Computed values

At the DFT-r2SCAN level, Ag4HgSi2S7 [Cc] shows a K_0 of 53 GPa. At the r²SCAN+U with independent particles and HSE06's gap, where absorption reaches 1 per μm level, alpha-MnB2O4 (gap: HSE06, wavelength: 589, thickness: 500) shows a photon energy at which the absorption coefficient reaches 1 μm⁻¹ of 6.28 eV. According to the study of a defect (r²SCAN, against HSE06's band edges), Se-site Bi (Bi_{Se}) in CdAg2SiSe2S2 [C2, monoclinic] has an E_f(defect) at E_F = (E_V + E_C)/2 for the most favorable chemical potentials of 2.11 eV. According to the Bethe-Salpeter equation (on r²SCAN's bands), Ruddlesden–Popper TiLaKO4 (gap: HSE06) has a lowest singlet exciton binding energy from the Bethe–Salpeter equation of 0.549 eV, an E(first bright exciton) − E(S_1) of 96 meV, an offset above S_1 of the lowest singlet exciton that is not optically dark of 96 meV, a total oscillator strength f_tot of the first bright exciton of 0.91 per nm³, a f_osc (first bright exciton, optimal polarization) of 1.4 per nm³ and an energy of the lowest singlet exciton relative to the lowest triplet of 7.6 meV. According to DFT-r2SCAN, VCuAl2 [P4/mmm] has a minimum swap energy ΔE_swap over pairs of unlike atoms of 0.78 eV. According to r²SCAN+rVV10, the (011) surface of Hf2SnSb3 [Pmn21] has a surface energy per unit area of 1.13 J/m². At the DFT-r2SCAN level, the Mo3W2Ta4 (01-11) surface [P-3m1, trigonal] shows a surface energy per unit area of 3.30 J/m². According to DFT-r2SCAN, CrGa15Cu16Se24S8 [P1, triclinic] (remark: the magnetic order is undecided) has a net magnetization of 0.05 μB per atom. According to r²SCAN+rVV10, Sc6ZnTe2 [Pnma] has a formation energy from the elements of -0.72 eV atom⁻¹. According to r²SCAN+D4, Te2Se [P6_3mc, hexagonal] has a net magnetization of 0.00 μB per atom. According to DFT-r2SCAN, the Zn2TiGe (111) surface [P4/mmm, tetragonal] has a r2SCAN-calculated hydrogen adsorption energy ΔE_H of -0.71 eV, a r2SCAN-calculated nitrogen adsorption energy ΔE_N of -0.98 eV and a r2SCAN adsorption energy of H relative to that of N of 0.263 eV. According to DFT-r2SCAN, Al2SrSi2 [P-3m1, trigonal] has a net magnetization of 0.00 μB per atom.